Simulation summary

| Compound | System | Functional | Result |
|---|---|---|---|
| hexagonal gallium nitride | Nb on the Ga site (Nb_Ga), defect charge of +2 | r²SCAN | nearest-neighbor Nb–N distance (4 N atoms) 1.95 Å; k_stretch(Nb–N) for the 4 nearest N atoms 16.3 eV/Å² |
| β-silicon nitride | Nb on the Si site (Nb_Si), defect charge of +1 | r²SCAN | nearest-neighbor Nb–N distance (2 N atoms) 1.91 Å; k_stretch(Nb–N) for the 2 nearest N atoms 21.8 eV/Å²; interatomic distance r(Nb–N) to the 3rd through 4th closest N atoms 1.92 Å; k_stretch(Nb–N) for the 3rd–4th nearest N 20.0 eV/Å² |